PET-OMat-S (machine-learned potential) run on LaYFe₂CGe₂ (No. 8), (010) surface, 6.0 Å thick film finished: surface energy γ = 1.6 J/m^2
GGA-PBEsol run on Cs₂PdBi₂ (No. 63), (010) surface, 15.1 Å thick film finished: surface energy γ = 0.1 J/m^2
MACE-MPA-0 (machine-learned potential) run on Ba₃IrO₆ (No. 12), (010) surface, 12.0 Å thick film (remark: not the ground state) finished: surface energy γ = 0.6 J/m^2
HSEsol+SOC run on LaIrSbO (No. 129), (100) surface, 6.3 Å thick film (remark: doubtful: it includes the strain energy of another functional's geometry) finished: surface energy γ = 1.2 J/m^2